GeZr4S3Se7 (P3m1) was studied in HSE12s, where its calculated smallest direct gap equals 1.111 eV. ZnAl2GeN4 (Pm, #6) was studied in GW (G0W0 from r2SCAN), where its calculated smallest direct gap equals 3.380 eV. KYIn2Br6 (R3, #146) was studied in HISS+SOC, where its calculated smallest direct gap equals 4.566 eV. Within HISS+SOC, BeZn3Te4 (R3m, #160) is found to have a calculated smallest direct gap of 2.661 eV. Within AM05, Ba2AuAs (R-3m, #166) is found to have a calculated smallest direct gap of 0.759 eV. B2NP (I-42d) was studied in HSE06, where its calculated smallest direct gap equals 3.439 eV. Mg2Zn2S3Se (P3m1, #156) was studied in HSE12, where its calculated smallest direct gap equals 3.616 eV. Within HSE06, CaAgAsO4 (Cmcm, #63) is found to have a calculated smallest direct gap of 4.131 eV. CoBiS (Pmn21) (+1.5% biaxial strain in the (010) plane) was studied in HSE06 (remark: doubtful), where its calculated smallest direct gap equals 0.636 eV. Within LDA, HfSnPt2Se8 (P2/m, #10) (+2.4% [100] uniaxial strain) (remark: doubtful: the gap is so narrow that the bands may be crossed or inverted) is found to have a calculated smallest direct gap of 0.548 eV. Within HSE06, InGa3Al4As8 (R3m) (on the lattice of InGa3Al4P8) is found to have a calculated smallest direct gap of 1.870 eV. Within AM05, Rb2TlSbO4 (Imm2) is found to have a calculated smallest direct gap of 2.773 eV.